DFT results

1. BiSb3S6 [Cm], pressurized to 0.5 GPa: PET-OMAD-S+D3(BJ) (machine-learned potential) (remark: without LO-TO splitting) highest-frequency Γ mode without LO–TO splitting 295 cm^-1
2. Lu2CN2O2 [P63/mmc]: DFT-r2SCAN (remark: without LO-TO splitting) highest-frequency Γ mode without LO–TO splitting 2264 cm^-1
3. PbSc2SnO6 [R3]: DFT-r2SCAN (remark: without LO-TO splitting) highest-frequency Γ mode without LO–TO splitting 666 cm^-1
4. rock-salt hafnium monocarbide, biaxial ε_∥ = +2%, (111) plane: DFT-HSE06 (remark: without LO-TO splitting) highest-frequency Γ mode without LO–TO splitting 399 cm^-1
5. Nb2CSi [P63/mmc]: DFT-HSE06 (remark: without LO-TO splitting) highest-frequency Γ mode without LO–TO splitting 632 cm^-1
6. MgTiGa2 [P4/mmm], uniaxial [001] strain of +1.6%, laterally clamped: DFT-r2SCAN (remark: without LO-TO splitting) highest-frequency Γ mode without LO–TO splitting 323 cm^-1
7. CsCu2BiCl6 [R-3], uniaxial [0001] strain of -3%, laterally clamped: DFT-PBEsol (remark: without LO-TO splitting) highest-frequency Γ mode without LO–TO splitting 283 cm^-1
8. ordered BeS0.2Te0.8 [R3m]: GFN1-xTB (tight binding) (remark: without LO-TO splitting) highest-frequency Γ mode without LO–TO splitting 664 cm^-1
9. MgAu5As [P4/mmm]: MACE-MPA-0 (machine-learned potential) (remark: without LO-TO splitting) highest-frequency Γ mode without LO–TO splitting 202 cm^-1
10. ordered In0.2Ga0.8As [R3m]: PET-OMat-S (machine-learned potential) (remark: without LO-TO splitting) highest-frequency Γ mode without LO–TO splitting 255 cm^-1
11. HfPd3 [Pm-3m]: DFT-PBEsol (remark: without LO-TO splitting) highest-frequency Γ mode without LO–TO splitting 205 cm^-1
12. NaLiGeF6 [P312]: DFT-PBEsol (remark: without LO-TO splitting) highest-frequency Γ mode without LO–TO splitting 588 cm^-1
13. BaPt2As [I-42d], under uniaxial strain of -1% in the [110] direction: DFT-r2SCAN (remark: without LO-TO splitting) highest-frequency Γ mode without LO–TO splitting 316 cm^-1
14. NaYO2 (sodium yttrium oxide) [P63/mmc], under uniaxial strain of +2% in the [11-20] direction: DFT-PBEsol (remark: without LO-TO splitting) highest-frequency Γ mode without LO–TO splitting 512 cm^-1
15. SiGeCl4 [Pmn21], +1% biaxial strain in the (100) plane: rVV10 (remark: without LO-TO splitting) highest-frequency Γ mode without LO–TO splitting 571 cm^-1
16. Cu2Au2Ag [C2/c], +1.5% biaxial strain in the (001) plane: DFT-r2SCAN (remark: without LO-TO splitting) highest-frequency Γ mode without LO–TO splitting 205 cm^-1
17. ordered In0.25Al0.75P0.75Sb0.25 [Pmm2], biaxial ε_∥ = +3%, (001) plane: DFT-HSE06 (remark: without LO-TO splitting) highest-frequency Γ mode without LO–TO splitting 411 cm^-1
18. Sc4P3S [Cmmm]: MACE-MPA-0 (machine-learned potential) (remark: without LO-TO splitting) highest-frequency Γ mode without LO–TO splitting 331 cm^-1
19. PtAlSi [F-43m]: DFT-r2SCAN (remark: without LO-TO splitting) highest-frequency Γ mode without LO–TO splitting 296 cm^-1
20. CsMgAs [P4/nmm]: DFT-PBEsol (remark: without LO-TO splitting) highest-frequency Γ mode without LO–TO splitting 283 cm^-1
21. CdZn2WAs4 [I-42m], in the unit cell of MgZn2WAs4: DFT-r2SCAN (remark: without LO-TO splitting) highest-frequency Γ mode without LO–TO splitting 275 cm^-1
22. BaMgIn3 [I4mm]: DFT-PBEsol (remark: without LO-TO splitting) highest-frequency Γ mode without LO–TO splitting 257 cm^-1
23. TiAgCu [I4mm], on the lattice of ZrAgCu: DFT-PBEsol (remark: without LO-TO splitting) highest-frequency Γ mode without LO–TO splitting 199 cm^-1
24. In3Al3P2Sb4 [P3m1], on the lattice of Ga3Al3P2Sb4: MACE-MPA-0 (machine-learned potential) (remark: without LO-TO splitting) highest-frequency Γ mode without LO–TO splitting 438 cm^-1